Computed values

Rb2UI2Br4 (C2/m) by r2SCAN+U → magnitude of the I quadrupole coupling constant 173 MHz, frequency of the uppermost I NQR line 51.4 MHz, main component V_zz of the EFG tensor at Br 6.51 ×10²¹ V/m², bromine electric field gradient (EFG) asymmetry parameter 0.08, magnitude of the Br quadrupole coupling constant 48.6 MHz, frequency of the uppermost Br NQR line 24.3 MHz
La2SiO4I2 (P-1) by r2SCAN+rVV10 → elastic modulus c11 78.3 GPa, elastic modulus c12 52.9 GPa, elastic modulus c13 10.9 GPa, elastic modulus c22 69.8 GPa, elastic modulus c23 13.4 GPa, elastic modulus c33 26.0 GPa